DFT results

Q: What does r2SCAN+SOC give for the point defect Sn_In (site 1 of 3) in In8 Pd1 Y2 (space group #123) (1 out of 24)?
A: The DOS within ~0.4 eV of E_F is 0.344 states/eV per atom.

Task: estimate the N12 result for the point defect In_Ag in Ag2 Au3 Sn2 (space group #12) (1 out of 8).
Answer: DOS within ~0.4 eV of E_F 0.309 states/eV per atom

Q: What does DFT-r2SCAN give for Fe1 Ni1 Pd1 (space group #187)?
A: The DOS within ~0.4 eV of E_F is 0.733 states/eV per atom, the electron spin polarization in an energy window around E_F is -64.21 % and the highest spin moment of any atom is 3.184 Bohr magnetons.

Task: estimate the DFT-PBEsol result for Ag5 Au1 O4 (space group #12).
Answer: DOS within ~0.4 eV of E_F 0.513 states/eV per atom and alloy formation enthalpy from the R-3m parent compounds Ag3O2 and Au3O2 -10.69 meV/atom